{"compound": "KNa₂AsI₆", "space_group": "R3, rhombohedral", "system": "neutral antisite potassium on the sodium sublattice (site 2 of 2), vs. pure elements, 40 atoms/cell", "method": "HSE06 hybrid DFT", "remark": "doubtful: it includes the strain energy of another functional's geometry", "formation enthalpy [eV]": -0.35}
{"compound": "Au₂SiO₃", "space_group": "Cc, monoclinic", "method": "MACE-MPA-0 (machine-learned potential)", "enthalpy of formation [eV per atom]": -1.26}
{"compound": "Pb₂SnS₂Te", "space_group": "P3̄m1, trigonal", "system": "(101̄0) surface, 14.8 Å slab", "method": "GGA-PBEsol", "ionization energy [eV]": 4.80}
{"compound": "Sc6Cu5Zn", "space_group": "Cmmm", "system": "W substituting for Sc (next to 7 Cu, 6 Sc and 1 Zn), 1 in 18", "method": "WC", "average DOS within approximately ±0.4 eV of the Fermi level [states/eV per atom]": 0.895}
{"compound": "beta-SeO2", "space_group": "Pmc21", "system": "Fe substituting for Se (site 1 of 2), 6.25% Fe", "method": "rVV10", "calculated maximum gap around the Fermi energy [eV]": 0.822, "calculated E_LUMO − E_HOMO [eV]": 0.822}
{"compound": "EuFeO₃", "space_group": "Pnma, orthorhombic", "method": "HSE06 hybrid DFT", "remark": "not the ground state; doubtful: the run may have ended in a false, metastable or unconverged electronic or spin state", "average DOS within approximately ±0.4 eV of the Fermi level [states/eV per atom]": 0.324, "spin polarization P close to the Fermi level [%]": 100}
{"compound": "Y3Au2Ga", "space_group": "P4/mmm", "system": "(110) surface, 7.5 Å film", "method": "SG4", "average DOS within approximately ±0.2 eV of the Fermi level [states/eV per atom]": 0.933}
{"compound": "Zr₃GeN", "space_group": "Cmcm, orthorhombic", "system": "oxygen-for-nitrogen substitution, substitution level 1/6", "method": "r2SCAN meta-GGA", "lattice parameter along the a axis [angstrom]": 3.511, "cell length b [angstrom]": 11.15, "cell length c [angstrom]": 8.619, "avg. dopant–NN distance (6 neighbors) [angstrom]": 2.326, "relative variation of the volume per atom [%]": -0.118}
{"compound": "Sr₂FeAlO₆", "space_group": "P4/mmm, tetragonal", "system": "neutral strontium vacancy, 40-site supercell", "method": "optB88-vdW", "remark": "doubtful", "net μ_spin per cell [μ_B]": 14.87}
{"compound": "SiO₂", "space_group": "C2/c, monoclinic", "system": "niobium-for-silicon substitution (site 1 of 2), substitution level 1/18", "method": "DFT-LDA", "net μ_spin per cell [μ_B]": 1, "max. atomic spin moment ms [μ_B]": 0.657}
{"compound": "Pd₈AuIn₂", "space_group": "C2/m, monoclinic", "method": "GGA-PBEsol", "K0 [GPa]": 175}
{"compound": "β-NaS", "space_group": "P6₃/mmc, hexagonal", "method": "DFT-LDA", "electron effective mass [m_e]": 0.48}
{"compound": "ZrBi", "space_group": "P2₁3, cubic", "system": "neutral interstitial zirconium, 32-site supercell", "method": "GGA-PBEsol", "average DOS within approximately ±0.4 eV of the Fermi level [states/eV per atom]": 0.586}
{"compound": "tetragonal spinel ZnV₂O₄", "system": "gold-for-vanadium substitution, substitution level 1/8", "method": "HSE06 hybrid DFT", "remark": "not the ground state", "average DOS within approximately ±0.4 eV of the Fermi level [states/eV per atom]": 0.000, "net μ_spin per cell [μ_B]": 12, "max. atomic spin moment ms [μ_B]": 1.657}
{"compound": "Ba₃TiFe₂O₉", "space_group": "P3̄m1, trigonal", "method": "r2SCAN meta-GGA", "max. atomic spin moment ms [μ_B]": 3.449}
{"compound": "Na₂LiCoH₆", "space_group": "P3̄m1, trigonal", "system": "(112̄0) surface, 5.0 Å slab", "method": "r²SCAN+rVV10", "calculated Eg^dir [eV]": 2.555}
{"compound": "Ta₃Ag₂", "system": "(110)-cut slab, t ≈ 7 Å, outermost Ag atoms replaced with Au", "method": "GGA-PBEsol", "workfunction [eV]": 4.77}
{"compound": "RbLaTl₂I₆", "space_group": "R3, rhombohedral", "system": "indium-for-thallium substitution (site 1 of 2), substitution level 1/6", "method": "DD-RSH-CAM", "calculated maximum gap around the Fermi energy [eV]": 4.359, "calculated E_LUMO − E_HOMO [eV]": 4.359}
{"compound": "Ti₃Ag₄", "space_group": "I4/mmm, tetragonal", "system": "neutral titanium vacancy (next to 6 Ag and 8 Ti), 35-atom supercell, Ag-rich conditions", "method": "r2SCAN meta-GGA", "remark": "doubtful", "formation enthalpy [eV]": 2.47}
{"compound": "NiO₂", "system": "chlorine-for-oxygen substitution in a sheet, substitution level 1/24", "method": "GGA-PBEsol", "remark": "doubtful", "workfunction [eV]": 6.69}
{"compound": "LiNbO3-type ZnTiO3", "space_group": "R3c", "system": "Mo substituting for Zn, 1 in 8", "method": "vdW-DF2", "remark": "doubtful: differences from other cells or methods may come from unequal k-meshes, smearings or other settings", "max. atomic spin moment ms [μ_B]": 1.511}
{"compound": "Cs2Ti2TeSe3", "space_group": "P1", "method": "SevenNet-0 (machine-learned potential)", "K0 [GPa]": 12}
{"compound": "UPb₂TeO₈", "space_group": "P2₁/c, monoclinic", "system": "(001) surface, 7.9 Å slab", "method": "HSE06 hybrid DFT", "mean NN distance [angstrom]": 1.953, "slab thickness between the outermost nuclei [angstrom]": 7.628, "smallest interatomic separation [angstrom]": 1.790}
{"compound": "V₃Ru", "space_group": "Cmcm, orthorhombic", "system": "(001) surface, 10.4 Å slab", "method": "r²SCAN+SOC", "workfunction [eV]": 4.67}